Calculated properties

According to r²SCAN, Si3As2 (C2/m, no. 12) has a magnetic moment of 0.00 μB per atom.
According to r²SCAN, the Li-Y-Pt-Pb compound LiYPtPb (F-43m, no. 216) has a magnetic moment of 0.00 μB per atom.
According to r²SCAN, Pd8P (palladium phosphide) (Pnma, no. 62) has a magnetic moment of 0.00 μB per atom.
According to r²SCAN, NaYIn2Br6 (P21/c) has a magnetic moment of 0.00 μB per atom.
At the r²SCAN level, Cs3NbO4 (cesium niobium oxide) (P21/m, no. 11) shows a magnetic moment of 0.00 μB per atom.
According to r²SCAN, Ca3Pd2 (R-3) has a magnetic moment of 0.00 μB per atom.
According to r²SCAN+rVV10, NiHfF8 (nickel hafnium fluoride) (C2/m, no. 12) has a magnetic moment of 0.00 μB per atom.
According to r²SCAN, Tb2CrN2S2 (I4/mmm, no. 139) (remark: 4f moments left out) has a magnetic moment of 0.00 μB per atom.
According to r²SCAN, diaspore (AlO(OH)) (Pnma) has a magnetic moment of 0.00 μB per atom.
According to r²SCAN+rVV10, wolframite-type InVO4 has a magnetic moment of 0.00 μB per atom.
At the r²SCAN+rVV10 level, Na2Ce2RhAs3 (P63/mmc) shows a magnetic moment of 0.00 μB per atom.
According to r²SCAN, K2Cu9S6 (potassium copper sulfide) (Cm, no. 8) has a magnetic moment of 0.00 μB per atom.